Simulation summary

| Crystal | System | Method | Remark | 0 K thermochemical limit for the reaction [eV] |
|---|---|---|---|---|
| gas-phase dissociative ionization e⁻ + Zr(OMe)4(CO) → Zr(OMe)3(CO)⁺ + OCH3 + 2 e⁻ | - | B2GP-PLYP-D3(BJ)//ωB97X-D3(BJ) | not checked against measurements | 9.80 |
| gas-phase dissociative ionization e⁻ + Rh(hfac)(C2H4) → Rh(C2H4)⁺ + hfac + 2 e⁻ | hfac: hexafluoroacetylacetonato | B2GP-PLYP-D3(BJ)//ωB97X-D3(BJ) | not checked against measurements | 11.12 |